First-principles data

Compound	Space group	System	Method	Remark	Result
HfO₂	Pca2₁	Sc(Hf)-V(O) complex, charge +2, spin 1/2, on the O site with 3 Hf at a mean 2.10 Å, about C1 symmetry, nucleus: Sc with 6 O at 2.05 to 2.26 Å, part of the defect, 2.26 Å from the atom with the most spin	r2SCAN on HSE06 geometries	not checked against measurements; the electron may be partly the host's own; the sign means little, as η is near 1	scandium-45 quadrupole coupling constant (QCC) -32.9 MHz
bare (0001) β-Si₃N₄	-	C atom (in C4F5; bonded to F and 2 C, and to N of the surface) of reacted octafluorocyclobutane (split into C4F5 (on N and Si) and 3 × F (on Si)), θ = 0.67 nm⁻²	HSE06 ΔSCF on r2SCAN+rVV10 geometries	its lab check passed, but had no case like this; the surface is metastable, as it has a lower form; other products may be lower	EB(C 1s) (adsorbate-free surface E_vac = 0, calibrated to one experimental line) 295.25 eV
the gas-phase protolysis Ni(NH2)Cl + NH3 → Ni(NH2)2 + HCl	-	-	collision-limit rate theory on ωB97M-V//ωB97X-D3(BJ)	this method missed its lab check on rates; no saddle was found, and the real rate may be far lower	common logarithm of an upper bound on the high-pressure-limit reaction probability per collision at 100 °C -15.3; common logarithm of an upper bound on the high-pressure-limit reaction probability per collision at 200 °C -12.1; common logarithm of an upper bound on the high-pressure-limit reaction probability per collision at 300 °C -10.1; common logarithm of an upper bound on the high-pressure-limit reaction probability per collision at 400 °C -8.6
NH₂/H-terminated AlN(101̄0) (one NH₂ per surface Al, one H per surface N)	-	etch step *NH + HCl(g) → Cl (held as an anion, near the surface but with no covalent bond to it) + *NH-H (HCl splitting its H-Cl bond), supercell cross-section 0.93 nm²	r2SCAN+rVV10	not checked against measurements; other bonds change too	E_rxn (product minus isolated reactants) -1.53 eV
Te-doped AlP (F-43m, 3.8×10²⁰ cm⁻³, 1.56% of P sites substituted)	-	neutral dopants arranged periodically, fixed undoped r2SCAN cell, without spin-orbit interaction	DFT-r2SCAN	not checked against measurements	folding-corrected band slope dE/dk at the Fermi surface relative to the undoped band's 1.01; unfolded-band spectral weight at kF 94 %; site-projected band weight on Te (Fermi surface) 1.7 %; site-projected band weight at the Fermi surface (replaced atom, before doping) 0.7 %
Si₂H₆* → 2 SiH₃* on Si-terminated tetragonal MoSi₂(112) with 16.9 F/nm² preadsorbed	-	cell cross-section 1.24 nm^2	harmonic transition-state theory on optB88-vdW//rev-vdW-DF2	the same calculation in rev-vdW-DF2 missed its lab check on clean surfaces' barriers; the layer has a lower arrangement that the search missed; the surface itself rearranges; the layer rearranges into a higher form than its reference, and a lower one may exist; may include a further rebuilding of the surface; only an estimate, as no saddle converged	log10 of the reactive sticking coefficient at 300 °C, neglecting site blocking by the layer -31.5
B-Nb₂O₅	C2/c	Re(Nb) center	r2SCAN with HSE06 band edges	spin-orbit coupling matters here, and is left out; less sure for a partly filled d or f shell; a charge may not be stable; the host's gap is unsure	ε(+1/0) − Ev 2.95 eV; Ec − ε(+1/0) 1.11 eV; ε(0/-1) − Ev 3.04 eV; Ec − ε(0/-1) 1.02 eV
clean GaN(11-20)	-	reaction Mg(C5H5)2(g) → MgC5H5* + C5H5* (dissociative adsorption; MgC5H5 goes to the Ga atom and C5H5 to the N atom) at two top atoms that face each other across a trough (bare Ga and bare N), 1.14 nm² cell	RPBE//r2SCAN+rVV10	r2SCAN+rVV10 missed its lab check on barriers; a higher saddle may lie on the way; a lower path may exist; crowded by its periodic images; one fragment hasn't reached its own site; the saddle covers only a later part of the step; the saddle covers only part of the step	reverse activation barrier Ea(rev) 1.43 eV
clean WC(0001) surface with tungsten termination	-	etch step CF4(g) → CF3 (on 3 W) + F (on 1 W) (CF4 breaking its C-F bond), 0.88 nm^2 surface supercell	r2SCAN+rVV10	-	ZPE correction to Ea (from the adsorbed state) -0.09 eV; ZPE correction to the transition-state energy (vs. separated reactants) -0.08 eV; zero-point energy change upon adsorption prior to reaction 0.01 eV; reaction ZPE change, ΔZPE_rxn (product minus separated reactants) -0.08 eV
gaseous BF	-	name: boron monofluoride	binary-encounter-Bethe (BEB) theory on G0W0 levels//ωB97X-D3(BJ)	not checked against measurements	electron-impact total ionization cross section (TICS) at 12 eV 0.0985 Å²; electron-impact total ionization cross section (TICS) at 15 eV 0.425 Å²; electron-impact total ionization cross section (TICS) at 20 eV 0.900 Å²; electron-impact total ionization cross section (TICS) at 30 eV 1.79 Å²; electron-impact total ionization cross section (TICS) at 50 eV 2.60 Å²; electron-impact total ionization cross section (TICS) at 70 eV 2.86 Å²
diamond (C)	-	Tc(C) center, charge +1, spin 1, about Td symmetry, nucleus: C with 3 C at 1.51 Å and 1 Tc at 1.84 Å, 1.84 Å from the atom with the most spin, mean of 4 alike	DD-PBE0 on HSE06 geometries	-	¹³C Fermi contact term a -13.3 MHz; dipolar ¹³C hyperfine coupling constant T (A∥ = a_iso + 2T) -0.09 MHz; local spin population from Voronoi analysis 0.019 electrons
α-cristobalite SiO2(101) with 4.9 single silanols per nm²	-	band of the Si-O stretch of OH bonded to Hf and Si (mixed with the C-C stretch of CH3 bonded to C; one mode per cell) at the reacting site after the step O-H* + Hf(OiPr)4 → O-Hf(OiPr)3* + iPrOH, 1.6 nm² cell	r2SCAN+rVV10	not checked against measurements; the product may have lower forms	integrated IR absorption intensity per cell, polarised along the surface normal 18 km/mol
Ir(Me-amd)(CO) adsorbed on Si-terminated IrSi(011) (axes b < a < c) precovered with 15.3 Si per nm²	-	1.57 nm² cell, Me-amd: N,N'-dimethylacetamidinate	rev-vdW-DF2	the surface itself rearranges; the layer is metastable	carbon–oxygen bond length in the adsorbate 1.16 Å
Zr diffusion along the Cu(111)/Al-terminated α-Al₂O₃(0001) coincidence interface	-	near-coincidence 13:4 cell, rotated through 13.9°, Al₂O₃ layer under -4.2% and -4.2% in-plane strain	RPBE	the same calculation in r2SCAN missed its lab check; an idealized interface; the cell's two interfaces act on each other across the thin layer	energy of Zr in the substitutional position above its ground-state configuration there 0.43 eV; E(Zr_Cu + V_Cu pair) − E(most stable Zr state there) 0.00 eV
amorphous Ga-Zn oxide (Ga:Zn = 2:1)	-	O atom (bonded to 2 Ga and 1 Zn; 3.92 Å from the defect) at an O vacancy holding two H (charge 0; as two H on metals; the missing O was bonded to 3 Ga; nearest metals Ga at 1.8 Å, Ga at 2.1 Å, Ga at 2.2 Å, Zn at 3.4 Å and Ga at 3.5 Å)	DFT-r2SCAN	not checked against measurements; a learned potential made the glass; with the core hole its sign may differ	O 1s binding energy shift in the initial-state approximation, relative to the O mean in the pristine film -0.22 eV; initial-state contribution to the O 1s binding energy shift, referenced to the same atom with no defect present 0.04 eV
Al(Me-amd)(CH3) adsorbed on Al/Cu-terminated θ-CuAl2(101)	-	Me-amd: N,N'-dimethylacetamidinate	rev-vdW-DF2	-	net QTAIM charge on the adsorbate 0.39 e; Δφ on adsorption at 1.41 nm² per adsorbate -1.04 eV; highest adsorbate normal-mode frequency (harmonic approximation) 3048 1/cm